At the DFT-r2SCAN level, nickel at the aluminum position in ordered AlSb$_{0.125}$As$_{0.875}$ (F-43m, No. 216) (ordered alloy, 16e, local environment 3As+1Sb, average bond 2.49 Å) (remark: this charge state isn't settled) shows a minimum Ni–As interatomic distance in charge state +1 of 2.31 Å, a distance of the Ni atom from the lattice site, charge +1 of 0.18 Å, a minimum Ni–As interatomic distance in charge state 0 of 2.34 Å and a distance of the Ni atom from the lattice site, charge 0 of 0.17 Å.